{"formula": "trigonal Sc2S", "sg": "P-3m1", "case": "+1.2% uniaxial strain along [1-100]", "xc": "DFT-PBEsol", "remark": "without LO-TO splitting", "top zone-centre optical mode [1/cm]": 347}
{"formula": "trigonal MgZn6Y2", "sg": "P-3m1", "xc": "DFT-PBEsol", "remark": "without LO-TO splitting", "top zone-centre optical mode [1/cm]": 299}
{"formula": "tetragonal ordered W2Si0.25Ge0.75", "sg": "P422", "xc": "DFT (r2SCAN)", "remark": "without LO-TO splitting", "top zone-centre optical mode [1/cm]": 441}
{"formula": "Ge2Sn3S4Se6", "sg": "P3m1", "xc": "PET-OMat-S+D3(BJ) (machine-learned potential)", "remark": "without LO-TO splitting", "top zone-centre optical mode [1/cm]": 338}
{"formula": "monoclinic BaCF", "sg": "C2/m", "case": "+1.2% biaxial strain in the (001) plane", "xc": "DFT-PBEsol", "remark": "without LO-TO splitting", "top zone-centre optical mode [1/cm]": 1864}
{"formula": "MgYPdCu", "sg": "F-43m", "xc": "PET-OMAD-S (machine-learned potential)", "remark": "without LO-TO splitting", "top zone-centre optical mode [1/cm]": 233}
{"formula": "triclinic AgTiF6", "sg": "P-1", "xc": "DFT (r2SCAN)", "remark": "without LO-TO splitting", "top zone-centre optical mode [1/cm]": 629}
{"formula": "InAu2Sb", "sg": "R-3m", "case": "+1.6% uniaxial strain along [1-100]", "xc": "hybrid DFT (HSE06)", "remark": "without LO-TO splitting", "top zone-centre optical mode [1/cm]": 120}
{"formula": "chalcopyrite AlCuTe2", "case": "+1.5% biaxial strain in the (100) plane", "xc": "DFT (r2SCAN)", "remark": "without LO-TO splitting", "top zone-centre optical mode [1/cm]": 316}
{"formula": "Ca6ZrO8", "sg": "Fm-3m", "xc": "DFT (r2SCAN)", "remark": "without LO-TO splitting", "top zone-centre optical mode [1/cm]": 608}
{"formula": "monoclinic Rh10ScZr", "sg": "C2/m", "case": "-0.75% uniaxial strain along [100]", "xc": "DFT (r2SCAN)", "remark": "without LO-TO splitting", "top zone-centre optical mode [1/cm]": 250}
{"formula": "Heusler FeCo2Ge", "sg": "Fm-3m", "case": "+1.6% uniaxial strain along [111], other dimensions held", "xc": "DFT-PBEsol", "remark": "without LO-TO splitting", "top zone-centre optical mode [1/cm]": 250}
{"formula": "CaMnRhP2", "sg": "I-4m2", "case": "+1% uniaxial strain along [100]", "xc": "DFT-PBEsol", "remark": "without LO-TO splitting", "top zone-centre optical mode [1/cm]": 396}
{"formula": "trigonal Sn2Cd2SSe3", "sg": "P3m1", "xc": "DFT (r2SCAN)", "remark": "without LO-TO splitting", "top zone-centre optical mode [1/cm]": 238}
{"formula": "cubic PdTiGe", "sg": "F-43m", "xc": "DFT-PBEsol", "remark": "without LO-TO splitting", "top zone-centre optical mode [1/cm]": 251}
{"formula": "orthorhombic NiRhSr", "sg": "Imma", "xc": "DFT (r2SCAN)", "remark": "without LO-TO splitting", "top zone-centre optical mode [1/cm]": 199}